First-principles data

We ran PBEsol+SOC on the (110) face of RhCo2Ni2Al5 (P4/mmm) (4.0 Å film) and found that its density of states within about 0.2 eV of the Fermi level is 0.957 states/eV per atom, its largest spin moment on one atom is 0.778 μB and its largest orbital moment on one atom, in size is 0.047 μB.

We ran PBEsol on CoPdZrSi2 (F222) and found that its density of states within about 0.4 eV of the Fermi level is 0.624 states/eV per atom, its shear modulus (Hill average) is 89.18 GPa, its Young's modulus (Hill average) is 230.9 GPa, its energy of mixing from Co2ZrSi2 and Pd2ZrSi2 in the I4/mmm structure is 59.01 meV/atom, its Poisson's ratio (Hill average) is 0.295 and its longitudinal speed of sound in a polycrystal is 6.497 km/s.

When gallium on the aluminum site (next to 8 Al and 6 Mo) in Mo4Al3 (I4/mmm) (1 in 15) is calculated with r2SCAN, the density of states within about 0.4 eV of the Fermi level is 0.493 states/eV per atom.

We ran r2SCAN+rVV10 on arsenic on the selenium site (site 2 of 3) in Mg2CdSe3 (Cc) (1 in 18) (remark: doubtful: it includes the strain energy of another functional's geometry) and found that its substitution energy is 2.91 eV.